{"compound": "Fr₃HI₂", "space_group": "P-3m1, no. 164", "method": "HSE", "calculated smallest valence-to-conduction band gap at the same k-point [eV]": 3.753, "G_Hill [GPa]": 3.60, "E_Hill [GPa]": 9.34, "C11 [GPa]": 10.59, "C12 [GPa]": 5.75, "C13 [GPa]": 6.00}
{"compound": "Ti4CoGa3", "space_group": "P4/mmm", "method": "r2SCAN+rVV10", "ΔHf [eV/atom]": -0.46}